Computed values

When the reaction O-Al(iBu)2* + H → O-Al(iBu)* + isobutane (ligand's removal by a hydrogen atom; following O-H* + Al(iBu)3 → O-Al(iBu)2* + isobutane; the grafted Al is bonded to one O and one OH of the surface) on α-cristobalite SiO2(101) surface with 4.9 single silanol groups/nm² (1.63 nm² cell) is calculated with HSE06-D3(BJ)//r2SCAN+rVV10 (remark: not checked against measurements; a lower path may exist), the activation barrier (from the adsorbed state) is 0.70 eV, the transition-state energy (relative to the separated reactants) is 0.75 eV, the reverse barrier (from the adsorbed products) is 1.87 eV and the overall barrier (largest rise from any state to a later one, desorption included) is 0.75 eV.
We ran RPBE on rescaled rev-vdW-DF2 geometries on H substituting for one Si atom at a depth of 5.1 Å in Si/Ti-terminated Ti5Si3(0001) (H sits at the side of the vacancy, whose formation is included) (remark: the same calculation in rev-vdW-DF2 missed its lab check on pure metals) and found that its substitution energy (H taken from gaseous ½ H2, Si returned to solid Si) is 3.00 eV.
We ran r2SCAN + a Boltzmann size-effect model on WPt2 (space group No. 71) ((010) top surface, current in that plane and perpendicular to [100], single crystal with fully diffuse surfaces) (remark: not checked against measurements; its bulk resistivity comes from a calculation that missed its lab check) and found that its thin-film resistivity at 295 K (5 nm thick) is 62.9 μΩ cm, its thin-film resistivity at 295 K (10 nm thick) is 50.2 μΩ cm and its thin-film resistivity at 295 K (20 nm thick) is 43.7 μΩ cm.
When vacancy-mediated migration of Mo in HfB2 (space group No. 191) (on Hf's site, paired with a vacancy of Hf) is calculated with PBEsol on r2SCAN geometries (remark: not checked against measurements; a lower path may be missing; activation energies built on it missed their lab check), the migration barrier (within the (001) plane) is 6.92 eV and the top of the highest hop in which the guest moves (above the lowest guest-vacancy pair) is 6.92 eV.
When Al-site Ga near the a-Al2O3/a-In3GaZn2O8 interface (5.1 Å into the amorphous Al2O3 from interface 1, at a site bonded to 5 O) is calculated with r2SCAN (remark: one site in one model; shallow levels aren't counted), the stable charge across the gap of amorphous In3GaZn2O8 is 0.00 e.
When HfN (space group Fm-3m) (in tension along [110], other stresses relaxed) is calculated with r2SCAN, the true tensile stress (at 15% tensile strain) is 39.8 GPa and the true tensile stress (at 17.5% tensile strain) is 42.6 GPa.
When Mo on W's site next to interstitial H in 2H-WS2 (space group P63/mmc) (2H polytype, at the measured lattice, charge 0, Cs symmetry, local vibrational mode: the highest of 4, mainly a stretch of S-H) is calculated with r2SCAN (remark: rough, as the stretch pulls hard on its neighbours), the isotope shift of the harmonic wavenumber (D in place of the defect's H) is -575.8 cm-1, the harmonic H/D wavenumber ratio (D in place of the defect's H) is 1.397 and the isotope shift of the harmonic wavenumber (³⁴S in place of ³²S at an S 1.40 Å from the defect's H) is -1.4 cm-1.
When an O atom (bonded to 2 Ga and 2 Zn; 3.80 Å from the defect) at an O vacancy with one H 2.5 Å away (charge -1; as H on metal; the missing O was bonded to 2 In, 1 Ga and 1 Zn; the metals nearest to the vacant site are In at 1.8 Å, In at 1.9 Å, Ga at 2.3 Å, Zn at 2.5 Å and Zn at 3.7 Å) in non-crystalline In–Ga–Zn oxide with [In]:[Ga]:[Zn] = 1:3:2 is calculated with r2SCAN (remark: not checked against measurements; a learned potential made the glass; metals trap two of the electrons, and in HSE06 such forms are almost never as stable as charge +1; without the cell's charged background, about 0.2 eV higher per unit of positive charge; with the core hole its sign may differ), the initial-state O 1s binding-energy shift (relative to its element's mean in the defect-free film) is 0.42 eV and the initial-state O 1s binding-energy shift (relative to the same atom without the defect) is 0.14 eV.
When the band of the O-H stretch of hydrogen-bonded OH bonded to three In (one mode per cell) at the reacting site after the step O-H* + HfCl4 → O-HfCl3* + HCl on hydroxylated bixbyite In2O3(111) surface with 3.4 bridging OH/nm² (1.8 nm² cell) is calculated with PBEsol (remark: such values missed their lab check in r2SCAN+rVV10; the product may have lower forms), the harmonic wavenumber is 3307 cm-1.
We ran r2SCAN-D4/SMD//B3LYP-D4 on the H3PO4-driven aqueous cleavage of the Si-N bond in the Si-rich SiN_x model cluster Si(SiH3)3-NHSiH3 (3 further explicit waters, etchant at 1 mol/L, direct path with no adduct) (remark: this method missed its lab check; the change with temperature is unreliable; rough, as its top isn't a saddle; ωB97M-V's Si-N barriers are far below those from measured etch rates) and found that its log10 of the Eyring rate per bond in s⁻¹ (80 °C, 1 mol/L of etchant) is 1.5 and its log10 of the Eyring rate per bond in s⁻¹ (160 °C, 1 mol/L of etchant) is 1.8.
When a free-standing (001) film of 6 cation layers cut from antipolar orthorhombic (Pbca) ZrO2 (indexed on a 10.1 × 5.3 × 5.1 Å cell, bare, doped with 1 Si for Zr per 53 Å² cell, dopants in the middle layers) is calculated with r2SCAN+rVV10 (remark: not checked against measurements), the mean change on doping in the bond vectors of cation layer 1 (counted from the surface, mean of both faces) is 0.14 Å, the mean change on doping in the bond vectors of cation layer 2 (counted from the surface, mean of both faces) is 0.19 Å and the mean change on doping in the bond vectors of cation layer 3 (counted from the surface, mean of both faces) is 0.29 Å.
When Ga-site Be adjacent to a vacant Ga site in GaN (charge -1, spin 3/2, about C1 symmetry, nucleus: Ga with 4 N at 1.93 to 1.95 Å, 3.93 Å from the atom with the most spin) is calculated with DD-PBE0 on HSE06 geometries (remark: the isotropic part lacks core polarization), the isotropic ⁶⁹Ga hyperfine coupling a is -30.6 MHz and the axial ⁶⁹Ga hyperfine coupling b (A∥ = a + 2b) is 0.94 MHz.
When the reaction P=O + HCl → P(Cl)-OH of one molecule with one P=O bond in Si32P4O74 supercell representing PSG with Si/P = 8 (at one 1.45 Å bond picked for a low transition state and for a low product, with the attacked P bonded to 4 O, and the double bond's O to 1 P) is calculated with transition-state theory on r2SCAN+rVV10 (remark: not checked against measurements; the glass is a bond-switching model; rough, as the saddle's unstable mode wasn't resolved; a higher saddle may lie on the way; no tunnelling or back reaction), the log10 of the prefactor in s⁻¹ (including the zero-point term, 900 °C) is 12.6.
We ran ωB97M-V/C-PCM//B3LYP-D4 on Si-O bond breaking by aqueous F⁻ etchant in the SiF3-OHf(OH)3 cluster model of Hf silicate (3 further explicit waters, etchant at 1 mol/L, associative path) (remark: this method missed its lab check; includes the metal's uptake of water; the metal may hold too few waters; forms with a further bridge, which can be much lower, were left out) and found that its Gibbs energy of the third intermediate relative to the separated reactants (adduct, 25 °C) is -93.8 kJ/mol, its Gibbs energy of the fourth transition state relative to the separated reactants (Si-O breaks, 25 °C) is -60.8 kJ/mol and its Gibbs energy of the product complex relative to the separated reactants (25 °C) is -78.0 kJ/mol.
When Cu-doped Σ5 (210)[001] symmetric tilt grain boundary of bcc W (substituting on the most open W site, one solute atom per 0.90 nm²) is calculated with r2SCAN (remark: this method missed its lab check), the segregation energy from a substitutional site in bulk W (negative if bound) is -0.39 eV.
We ran r2SCAN ΔSCF on r2SCAN+rVV10 geometries on a Si atom (bonded to 4 H, and to 2 O of the surface) of intact adsorbed SiH4 on surface-hydroxylated m-ZrO2(-111) (4.5 OH_br/nm²) (coverage 0.75 per nm²) (remark: its lab check passed, but had no case like this; a bond of the surface opens) and found that its core-level Si 2p3/2 binding energy (from the vacuum level of the adsorbate-free surface, calibrated to one measured line) is 105.22 eV.